Calculated properties

1. amorphous InGaZnO4 of low density (5.24 g/cm³), O atom (bonded to 1 In, 1 Ga and 1 Zn; 2.99 Å from the defect) at interstitial H (charge -1; as a hydroxyl; nearest metals Zn at 2.4 Å, Zn at 2.4 Å, Ga at 2.6 Å, In at 2.9 Å and In at 3.5 Å): HSE06 on r²SCAN geometries (remark: such values missed their lab check; a learned potential made the glass; it may ionize in a larger cell; metals trap two of the electrons, and in HSE06 such forms are almost never as stable as charge +1) quadrupole coupling C_Q of ¹⁷O 4.49 MHz